Computed values

Calculations on the reaction SiH2(NEt2)2 → SiH(NEt2)2* + H* (SiH2(NEt2)2 = bis(diethylamino)silane) at a full inhibitor layer of (dimethylamino)trimethylsilane (bound by SiMe3(NMe2) → SiC5H14N* + ½ H2; 1.9 per nm²), less one molecule per cell, on Ru (0001), bare (1.57 nm² periodic slab model) with r2SCAN+rVV10 (remark: the inhibitors move aside, over an unknown barrier) yield a Bader charge of the reacting Ru atom at the transition state of -0.31 e, a Bader charge of the reacting Si atom at the transition state of 2.24 e and a Bader charge of the reacting H atom at the transition state of -0.22 e.